Calculated properties

compound & case & method & remark & result \\
\hline
Si(100)-(2×1):Cl with one Cl on each dimer atom & etch step (*Si)2(*SiCl)SiCl → the surface without it + SiCl2(g) (SiCl2 leaving, with its neighbour's Cl), 1.18 nm² surface cell & rev-vdW-DF2//r²SCAN+rVV10 & r2SCAN+rVV10 missed its lab check on barriers; for the first to leave a perfect terrace & activation barrier 4.43 eV; reverse activation barrier relative to the adsorbed products 0.13 eV \\
β-Si₃N₄(0001) surface with 6.0 NH₂ groups and 6.0 NH groups per nm² & etch step (*N)SiF3 + MeOH(g) → *NH + SiF3(OCH3)(g) (MeOH breaking the last Si-N back bond; once the site has reacted with 2 HF; the site also has a dative bond), 1.50 nm² surface cell & rev-vdW-DF2//r²SCAN+rVV10 & r2SCAN+rVV10 missed its lab check on barriers; the reference surface relaxed to a lower form & E(TS) − E(adsorbed reactants) 0.91 eV; ETS (relative to separated reactants) 0.38 eV; Ea,rev (from adsorbed products) 1.33 eV \\
Cl-terminated Ge(100)-(2×1) (one Cl per dimer atom) & etch step (*Ge)2(*GeCl)GeCl + H2O(g) → (*Ge)2GeCl(OH) + *GeHCl (H2O breaking the Ge-Ge dimer bond), 1.28 nm² surface cell & RPBE//r²SCAN+rVV10 & r2SCAN+rVV10 missed its lab check on barriers & E(TS) − E(adsorbed reactants) 1.57 eV; ETS (relative to separated reactants) 1.78 eV; reverse barrier height 0.27 eV; effective barrier (largest energy rise from an earlier to a later state along the pathway) 1.78 eV \\
α-cristobalite SiO₂(101) surface with 4.9 single silanols/nm² & etch step (*O)3SiBr + H2O(g) → (*O)2SiBr(OH) + *OH (H2O breaking the Si-O back bond), 1.63 nm² surface cell & HSE06-D3(BJ)//r²SCAN+rVV10 & r2SCAN+rVV10 missed its lab check on barriers; a lower path may exist & E(TS) − E(adsorbed reactants) 1.90 eV; ETS (relative to separated reactants) 1.30 eV; reverse barrier height 0.27 eV \\
amorphous Al₂O₃ surface with an OH density of 7.2 nm⁻² & reaction MoCp2H2 → MoH(C5H5)2* + H* (MoCp2H2 = bis(cyclopentadienyl)dihydridomolybdenum), 1.11 nm² supercell & r²SCAN+rVV10 & this method missed its lab check on barriers; one patch of a glass that a learned potential made; the slab has a lower form & ETS − EIS, with the adsorbed state as initial state (IS) 2.05 eV; apparent activation energy relative to the separated reactants 0.92 eV \\
clean Si(001)-(2×1) & reaction GeH4(g) → GeH3* + H* (dissociative adsorption) at the two atoms of one dimer (bare Ge and bare Ge), 2.36 nm² surface cell & HSE06-D3(BJ)//r²SCAN+rVV10 & r2SCAN+rVV10 missed its lab check on barriers & surface reaction barrier from the adsorbed reactant, E_act 0.70 eV; TS energy vs. separated reactants 0.14 eV; activation energy of the reverse reaction 1.98 eV; overall reaction barrier, maximum energy rise from any state to a subsequent state 0.70 eV \\
amorphous HfO₂ surface with an OH density of 6.7 nm⁻² & reaction [C2H3O2]* + Hf(NEtMe)4 → NEtMe* + [C2H3O2]Hf(NEtMe)3* (Hf(NEtMe)4 = tetrakis(ethylmethylamido)hafnium) at a full inhibitor layer of acetic acid (bound by AcOH + OH* → C2H3O2* + H2O; 6.7 per nm²), less one molecule per cell,, 1.19 nm² supercell & optB88-vdW//r²SCAN+rVV10 & not checked against measurements; an unconfirmed saddle; crowded by its periodic images; one patch of a glass that a learned potential made & ETS − EIS, with the adsorbed state as initial state (IS) 1.85 eV \\